Computed values

compound  symmetry  method  remark  result
Y12MgCu6  Im-3  r2SCAN  -  elastic constant (C11) 95.0 GPa; elastic constant (C12) 34.5 GPa; elastic constant (C44) 28.0 GPa
La3Zn2Ge4  C2/m  r2SCAN  -  elastic constant (C11) 148 GPa; elastic constant (C12) 43.2 GPa; elastic constant (C13) 31.5 GPa; elastic constant (C22) 152 GPa; elastic constant (C23) 44.2 GPa; elastic constant (C33) 160 GPa
CeIrGe3  I4mm  r2SCAN  -  elastic constant (C11) 197 GPa; elastic constant (C12) 58.8 GPa; elastic constant (C13) 75.4 GPa; elastic constant (C33) 187 GPa; elastic constant (C44) 43.1 GPa; elastic constant (C66) 53.2 GPa
MnHfO4 (manganese hafnium oxide)  P2/c  r2SCAN+U  -  elastic constant (C44) 38.1 GPa; elastic constant (C55) 106 GPa; elastic constant (C66) 124 GPa; elastic constant (C15) -13.8 GPa; elastic constant (C25) -97.0 GPa; elastic constant (C35) -41.1 GPa
Sc8CuAg2  C2/m  r2SCAN  -  elastic constant (C44) 45.0 GPa; elastic constant (C55) 23.9 GPa; elastic constant (C66) 40.9 GPa; elastic constant (C15) -4.3 GPa; elastic constant (C25) 1.3 GPa; elastic constant (C35) -0.8 GPa
intermetallic CaIrSn  Pnma  r2SCAN  -  elastic constant (C11) 121 GPa; elastic constant (C12) 67.4 GPa; elastic constant (C13) 73.4 GPa; elastic constant (C22) 142 GPa; elastic constant (C23) 100 GPa; elastic constant (C33) 159 GPa
C20H22N4O6S2  P-1  r2SCAN+rVV10  -  elastic constant (C24) 1.4 GPa; elastic constant (C25) 0.3 GPa; elastic constant (C26) 1.3 GPa; elastic constant (C34) -0.9 GPa; elastic constant (C35) 1.7 GPa; elastic constant (C36) 8.0 GPa
LaVN3 (lanthanum vanadium nitride)  P1  r2SCAN  -  elastic constant (C11) 171 GPa; elastic constant (C12) 97.7 GPa; elastic constant (C13) 92.2 GPa; elastic constant (C22) 156 GPa; elastic constant (C23) 68.8 GPa; elastic constant (C33) 155 GPa
Ca2Ag3AsO6  C2/m  r2SCAN  -  elastic constant (C11) 166 GPa; elastic constant (C12) 62.1 GPa; elastic constant (C13) 62.8 GPa; elastic constant (C22) 152 GPa; elastic constant (C23) 49.5 GPa; elastic constant (C33) 335 GPa
intermetallic Mg2Pd2Al3  C2/m  r2SCAN  -  elastic constant (C46) 2.8 GPa
Na4ReN3 (sodium rhenium nitride)  Cc  r2SCAN  -  elastic constant (C46) 7.3 GPa
La6OsI10 (lanthanum osmium iodide)  P-1  r2SCAN+rVV10  -  elastic constant (C45) 3.2 GPa; elastic constant (C46) -1.0 GPa; elastic constant (C56) -0.4 GPa
intermetallic Sr2Ag5Zn4  Fmmm  r2SCAN  -  elastic constant (C44) 26.2 GPa; elastic constant (C55) 30.0 GPa; elastic constant (C66) 21.0 GPa
intermetallic La3Ag2Ga4  C2/m  r2SCAN  -  elastic constant (C44) 38.3 GPa; elastic constant (C55) 29.3 GPa; elastic constant (C66) 45.4 GPa; elastic constant (C15) -14.2 GPa; elastic constant (C25) 0.8 GPa; elastic constant (C35) -16.9 GPa
germanium diselenide  Ibam  r2SCAN+rVV10  elastically unstable  elastic constant (C11) 15.6 GPa; elastic constant (C12) 10.6 GPa; elastic constant (C13) -0.8 GPa; elastic constant (C22) 15.5 GPa; elastic constant (C23) 5.0 GPa; elastic constant (C33) 103 GPa
RbNdSe2 (rubidium neodymium selenide)  R-3m  r2SCAN+rVV10  -  elastic constant (C11) 75.4 GPa; elastic constant (C12) 20.8 GPa; elastic constant (C13) 23.6 GPa; elastic constant (C33) 62.7 GPa; elastic constant (C44) 25.5 GPa; elastic constant (C14) 10.3 GPa
ThOs2Ge2  I4/mmm  r2SCAN  -  elastic constant (C11) 280 GPa; elastic constant (C12) 138 GPa; elastic constant (C13) 123 GPa; elastic constant (C33) 278 GPa; elastic constant (C44) 82.7 GPa; elastic constant (C66) 106 GPa
LaAg5Te4 (lanthanum silver telluride)  Immm  r2SCAN+rVV10  elastically unstable  elastic constant (C44) 6.5 GPa; elastic constant (C55) 0.8 GPa; elastic constant (C66) -6.8 GPa
Cs6GaSb3 (cesium gallium antimonide)  P2_1/m  r2SCAN+rVV10  -  elastic constant (C11) 25.8 GPa; elastic constant (C12) 7.7 GPa; elastic constant (C13) 8.2 GPa; elastic constant (C22) 30.8 GPa; elastic constant (C23) 10.7 GPa; elastic constant (C33) 26.1 GPa
intermetallic BaPd2Bi  Pmmn  r2SCAN+rVV10  -  elastic constant (C11) 108 GPa; elastic constant (C12) 23.3 GPa; elastic constant (C13) 39.0 GPa; elastic constant (C22) 70.5 GPa; elastic constant (C23) 35.8 GPa; elastic constant (C33) 72.1 GPa
intermetallic HfCoIrAl  F-43m  r2SCAN  -  elastic constant (C11) 291 GPa; elastic constant (C12) 152 GPa; elastic constant (C44) 115 GPa
Sc6SiTe3Se2  C2/m  r2SCAN  -  elastic constant (C46) 15.6 GPa
Zr2GeSi  P2_1/m  r2SCAN  -  elastic constant (C11) 290 GPa; elastic constant (C12) 73.0 GPa; elastic constant (C13) 76.9 GPa; elastic constant (C22) 234 GPa; elastic constant (C23) 108 GPa; elastic constant (C33) 225 GPa
Hf2Sb3Te  Cm  r2SCAN+rVV10  -  elastic constant (C46) 8.5 GPa